Compound  Space group  Case  measured  Theory  Remark  Result
Fe5PtPd3Ni  P4mm  -  -  GGA-PBEsol  -  mean atomic volume 12.8 Å3/atom
SnPt3S4Se4  Cm  neutral Se-site vacancy (site 4 of 4), 36-atom host supercell, chemical potentials taken from the elemental phases  -  rVV10  -  defect formation energy 2.09 eV
pentavanadium octasulfide  C2/m  Lu-on-vanadium substitution (site 3 of 3), site fraction 1/10  -  r²SCAN  -  average DOS within approximately ±0.4 eV of the Fermi level 0.405 states/eV per atom; spin polarisation of the electronic states near the Fermi level 95.83 %; M_tot per cell 16 μB; maximum atom-resolved spin moment 1.984 μB
LaNiGe2  Pnma  (001) surface, 15.7 Å film  -  HSE06  -  average DOS within approximately ±0.2 eV of the Fermi level 0.399 states/eV per atom
Ti3ZnN  P63/mmc  neutral Ti-site vacancy, 30-atom host supercell  -  r²SCAN  -  mean outward relaxation of the nearest neighbours around the defect 0.057 angstrom; largest atomic shift in the host crystal 0.088 angstrom
Rb2PdAgF6  I4/mmm  Ca-on-Rb substitution, site fraction 1/6  -  GGA-PBEsol  -  substitutional energy -1.62 eV
Zn2SnSe4  I-4  vanadium-on-Sn substitution, site fraction 1/5  -  r²SCAN  -  lattice parameter a 5.608 angstrom; cell length c 11.29 angstrom; ⟨d⟩ from the doped site to its 4 NNs 2.355 angstrom; ΔV_atom/V_atom -1.045 %
K2LiCrF6  Fm-3m  Tl substituting for K, 1 in 8  -  r²SCAN  -  M_tot per cell 12 μB; maximum atom-resolved spin moment 2.838 μB
Ba2MgS2I2  I4/mmm  -  -  PBEsol+D3  -  C33 74.03 GPa; C44 14.84 GPa; ν_VRH 0.275; longitudinal wave velocity of the polycrystalline aggregate 3.869 km s⁻¹; transverse elastic wave velocity in the polycrystal 2.157 km s⁻¹; Debye temperature from elastic constants 230.0 K
InAl3BAs5  R3m  (11-20) facet, t_film = 5.9 Å  -  PET-OMAD-S (machine-learned potential)  -  surface energy γ 0.53 J m⁻²
Mg3Ir2PtIn3  P-62m  (10-10) facet, t_film = 6.6 Å  -  r2SCAN+SOC  doubtful  average DOS within approximately ±0.2 eV of the Fermi level 0.532 states/eV per atom
silicon(IV) sulfide  C2  -  -  DD-r2SCANH  -  calculated maximum bandgap in the neighbourhood of the Fermi energy 4.108 eV; calculated energy of the lowest unoccupied state relative to the highest occupied state 4.108 eV
ScRh4Ga3  Pmmm  -  -  r²SCAN  -  lattice parameter a 3.172 angstrom; cell parameter along the b axis 4.231 angstrom; cell length c 8.447 angstrom
Hf2ZrS2Se4  P3m1  Sc-on-Zr substitution, site fraction 1/4  -  rev-vdW-DF2  -  substitutional energy 0.14 eV
WPd8  I4/mmm  (110) facet, t_film = 11.6 Å  -  GGA-PBEsol  -  surface energy γ 1.76 J m⁻²
Cs2AgAuTe2  P-6m2  Sr substituting for Cs, 1 in 8  -  optB88-vdW  doubtful: it includes the strain energy of another functional's geometry  substitutional energy 0.03 eV
In3As2Sb  Cmc21  (110) facet, t_film = 8.6 Å  -  HISS+SOC  doubtful: it includes the strain energy of another functional's geometry  surface energy γ 0.47 J m⁻²
Cs2Mo3As3  P-6m2  Ge-on-As substitution (site 2 of 2), site fraction 1/12  -  HSE06  -  substitutional energy 1.13 eV
3R-silver gallate  -  Pb-on-Ag substitution, site fraction 1/7  undoped AgGaO2 (α, delafossite, R-3m): band gap = 2.38 eV  TPSSh  doubtful: a hybrid seldom loses a moment, so this one has probably kept a false state from its start  calculated maximum bandgap in the neighbourhood of the Fermi energy 1.773 eV; calculated energy of the lowest unoccupied state relative to the highest occupied state 0.000 eV; M_tot per cell 0.000 μB; maximum atom-resolved spin moment 0.000 μB
La2Pt3InGe4  P-4m2  neutral Ge on the Pt site (5-fold site), 30-atom host supercell  -  r2SCAN+SOC  -  average DOS within approximately ±0.4 eV of the Fermi level 0.282 states/eV per atom
A15 V3Ni  -  -  -  r2SCAN+rVV10  -  average DOS within approximately ±0.4 eV of the Fermi level 1.259 states/eV per atom
MgPt7  Fm-3m  Ag substituting for Pt (next to 12 Pt), 1 in 28  -  HSE06  -  substitutional energy 0.51 eV
Sc4InAlN6  P3m1  Sn-on-In substitution, site fraction 1/4  -  r²SCAN  doubtful  substitutional energy 0.60 eV
SrCa6Mg2  P4/mmm  Y substituting for Ca (site 2 of 3), 1 in 24  -  MACE-MPA-0 (machine-learned potential)  -  substitutional energy 0.45 eV